Computed values

| Compound | System | Method | Remark | Closest Cl-Si separation at the solute atom [Å] | Closest Cl-Co separation at the solute atom [Å] | Closest Cl-C separation at the solute atom [Å] | Bader charge of the Cl solute [e] | Volume of the Voronoi polyhedron around the Cl solute [Å³] |
|---|---|---|---|---|---|---|---|---|
| Cl substituting for Co at the coincidence interface of B20 CoSi(001) with two sheets of graphene | most stable site, one solute atom per 0.77 nm², matched at 4:15 surface cells, rotated by 15°, graphene strained by 0.8% and -3% | r²SCAN+rVV10 | an idealized interface, with no sites tried inside the graphene; may not be fully relaxed; the host has moments that may be an artifact; the interface was relaxed in a higher electronic state | 2.17 | 2.27 | 2.74 | -0.74 | 19.6 |